Calculated properties

| Compound | Space group | Method | Result |
|---|---|---|---|
| Zr2TiWSi8 | C222 | PET-MAD-S 1.6 (machine-learned potential) | polycrystalline shear modulus in the Voigt-Reuss-Hill approximation 104.4 GPa; polycrystalline Young's modulus (Hill) 250.9 GPa; highest Γ-point phonon frequency of the simulation cell 425.5 1/cm |
| Cd4Hg4Te3SSe4 | R3m | Stillinger-Weber (force field) | polycrystalline shear modulus in the Voigt-Reuss-Hill approximation 20.98 GPa; polycrystalline Young's modulus (Hill) 55.04 GPa; C11 78.31 GPa; C12 34.87 GPa; C13 32.17 GPa; C33 82.84 GPa |
| YGaAlN3 | Cm | SevenNet-0 (machine-learned potential) | polycrystalline shear modulus in the Voigt-Reuss-Hill approximation 61.15 GPa; polycrystalline Young's modulus (Hill) 161.5 GPa; polycrystalline Poisson's ratio ν (Hill average) 0.320; polycrystalline P-wave velocity 6.930 km s⁻¹; speed of sound (shear waves, polycrystal) 3.564 km s⁻¹; Debye characteristic temperature from elastic data 504.3 K |
| Al6As5P | P31m | PET-OMat-S (machine-learned potential) | polycrystalline shear modulus in the Voigt-Reuss-Hill approximation 41.25 GPa; polycrystalline Young's modulus (Hill) 102.8 GPa; highest Γ-point phonon frequency of the simulation cell 400.1 1/cm; AlP–AlAs mixing energy (P63mc endmembers as reference) 1.609 meV/atom |
| AlCuNi | I4mm | MACE-MPA-0 (machine-learned potential) | polycrystalline shear modulus in the Voigt-Reuss-Hill approximation 37.60 GPa; polycrystalline Young's modulus (Hill) 103.8 GPa; C11 149.1 GPa; C12 147.1 GPa; C13 128.9 GPa; C33 203.2 GPa |
| AgBiPCl | R3m | PET-MAD-S 1.6+D3(BJ) (machine-learned potential) | polycrystalline shear modulus in the Voigt-Reuss-Hill approximation 7.83 GPa; polycrystalline Young's modulus (Hill) 22.35 GPa; C11 74.60 GPa; C12 42.83 GPa; C13 45.14 GPa; C33 52.89 GPa |
| AuInSn | R-3m | SevenNet-l3i5 (machine-learned potential) | polycrystalline shear modulus in the Voigt-Reuss-Hill approximation 5.42 GPa; polycrystalline Young's modulus (Hill) 15.75 GPa; C11 62.62 GPa; C12 51.93 GPa; C13 53.34 GPa; C33 61.91 GPa |
| Al4InO12Y3 | R3 | MACE-MPA-0 (machine-learned potential) | polycrystalline shear modulus in the Voigt-Reuss-Hill approximation 75.96 GPa; polycrystalline Young's modulus (Hill) 199.0 GPa; highest Γ-point phonon frequency of the simulation cell 694.2 1/cm; InAlO3–YAlO3 mixing energy (R32 endmembers as reference) -1.557 meV/atom |